Computed values

When monoclinic MnVO4 (C2/c, #15) (temperature: 300) is calculated with r²SCAN+U, the four-phonon scattering fraction for heat-carrying modes at room temperature from the Boltzmann transport equation with r2SCAN+U is 6.5 % and the Λ_50 (r2SCAN+U phonon BTE, 300 K) is 31.6 nm.

We ran r²SCAN+U on rhombohedral MgScTi(PO4)3 (R3c, #161) and found that its four-phonon scattering fraction for heat-carrying modes at room temperature from the Boltzmann transport equation with r2SCAN+U is 20.2 %.

We ran r²SCAN+U on monoclinic Li3Cr2VO6 (C2/m, #12) (temperature: 300) and found that its four-phonon scattering fraction for heat-carrying modes at room temperature from the Boltzmann transport equation with r2SCAN+U is 10.8 % and its Λ_50 (r2SCAN+U phonon BTE, 300 K) is 20.5 nm.

When AuAsO4 (C2/c) is calculated with r²SCAN+U, the four-phonon scattering fraction for heat-carrying modes at room temperature from the Boltzmann transport equation with r2SCAN+U is 26.0 %.

We ran r²SCAN+U on monoclinic Ca2TaMoO6 (P2_1/c, #14) (temperature: 300, grain: 50) and found that its four-phonon scattering fraction for heat-carrying modes at room temperature from the Boltzmann transport equation with r2SCAN+U is 6.6 %, its Λ_50 (r2SCAN+U phonon BTE, 300 K) is 39.3 nm and its fraction of bulk lattice thermal conductivity retained at a grain size of 50 nm (300 K, r2SCAN+U) is 57.8 %.

When monoclinic Sr3Ga2P4 (C2/c, #15) is calculated with r²SCAN+U, the four-phonon scattering fraction for heat-carrying modes at room temperature from the Boltzmann transport equation with r2SCAN+U is 10.7 %.

We ran r²SCAN+U on cubic LaCu7O12 (Im-3, #204) (temperature: 300) and found that its four-phonon scattering fraction for heat-carrying modes at room temperature from the Boltzmann transport equation with r2SCAN+U is 4.0 %.